| compound | symmetry | case | theory | remark | result |
|---|---|---|---|---|---|
| Fe2Ga2S5 | No. 164 | sheet, thickness of 2 layers | rVV10 | not the ground state | calculated band gap 0.0 eV |
| Ca2SnTe3 | Immm | Bi substituting for Sn, 11.1% Bi | HSE06 | - | calculated widest gap near the Fermi level 1.211 eV; calculated gap between filled and empty levels 0.000 eV |
| Ba4AsSe2 | Cmcm | (110) surface, 8.7 Å film | r²SCAN | - | surface energy 0.5 J/m2 |
| W5As4 (110) surface | No. 87 | 13.6 Å thick layer | HISS | doubtful: it includes the strain energy of another functional's geometry | surface energy 1.2 J/m2 |
| Cs2US4 | No. 139 | tantalum-for-uranium substitution, 1 in every 5 substituted | r²SCAN | doubtful: the moment doesn't fit the electron count, so bands are partly filled on this k-mesh | net spin moment of the cell 0.504 μB; largest spin moment on one atom 0.046 μB |
| La2BiO5 | C2 | neutral O vacancy (site 4 of 5), 32-atom cell, from the pure elements | r²SCAN | doubtful: a reported test of magnetic order or of stability may not show what is said of it | formation energy 1.1 eV |
| Zr3AlC2 MAX phase | - | nitrogen-for-carbon substitution, 1 in every 16 substituted | r²SCAN | - | lattice constant a 3.331 Å; lattice constant c 19.89 Å; mean distance from the doped site to its 6 nearest neighbours 2.314 Å; change in volume per atom -0.476 % |
| epsilon-iron monosilicide | No. 198 | tungsten-for-iron substitution, 1 in every 16 substituted | PBEsol | - | substitution energy 1.7 eV |
| CoNiSi | Pnma | (001) surface, 14.0 Å film | r²SCAN | - | density of states within about 0.2 eV of the Fermi level 0.836 states/eV per atom |
| LaAuZn2Si | No. 5 | germanium-for-silicon substitution, 1 in every 5 substituted | r²SCAN | - | substitution energy -0.1 eV |
| MgHgO2 | C2/c | (001) surface, 5.3 Å film | HSE06 | - | mean distance to the nearest neighbour 1.988 Å; distance between the film's outermost nuclei 3.175 Å; shortest distance between two atoms 1.974 Å |
| WMo3S3Te5 | Pm | neutral Mo vacancy (site 3 of 3), 24-atom cell | HSE06 | - | calculated widest gap near the Fermi level 0.539 eV; calculated gap between filled and empty levels 0.539 eV |
| YMn2Al2C | No. 123 | neutral manganese on the aluminum site, 24-atom cell, chemical potentials of the pure elements | SCAN+rVV10 | doubtful: it includes the strain energy of another functional's geometry | formation energy 1.3 eV |
| CuGa3As2Se2 | P-4m2 | Co substituting for Cu, 1 in 4 | PBEsol | - | net spin moment of the cell 2.075 μB; largest spin moment on one atom 1.736 μB |
| Ba2CaAu | No. 123 | copper-for-gold substitution, 1 in every 8 substituted | r2SCAN+SOC | - | density of states within about 0.4 eV of the Fermi level 0.977 states/eV per atom |
| CoPd2Ni (11-20) surface | No. 160 | 5.3 Å thick layer | PBEsol | - | surface energy 2.1 J/m2 |